Simulation summary

NbOSe, ultrathin sheet by PW91 => theoretical E_g 0.00 eV
hcp Sc (space group P63/mmc) by DFT (PBE) => lowest Γ-point phonon frequency excluding acoustic modes (imaginary reported as negative) 133.4 cm-1
Ga2AlInN2As2 (space group #156) by DFT (PBE) => a-axis lattice constant 3.670 Å, lattice parameter c 12.62 Å, calculated density 5.182 g cm⁻³, average nearest-neighbour interatomic distance 2.176 Å
MoReS2Te2 (space group #187) by PBE+D3(BJ) => volume per atom 19.7 Å3/atom
MgZnGa4O8 (space group #216) by DFT (r2SCAN) => theoretical E_g 3.24 eV [experiment: Zn0.5Mg0.5Ga2O4 (alloy, spinel, Fd-3m): optical gap = 4.75 eV (single crystal, pseudo-direct, optical absorption)]
SrAgNiAs2 (space group #119), under biaxial strain of +2% in the (001) plane by MACE-MPA-0 (machine-learned potential) => strain energy 4.039 meV atom⁻¹, average in-plane stress (tensile positive) 1.526 GPa
MgTiSe3 (space group Cm) by AM05 (remark: doubtful: it includes the strain energy of another functional's geometry) => E_f -1.02 eV atom⁻¹
CdZnGe4O10 (space group #38), under biaxial strain of -2.4% in the (001) plane by DFT (r2SCAN) => electron effective mass 0.24 mₑ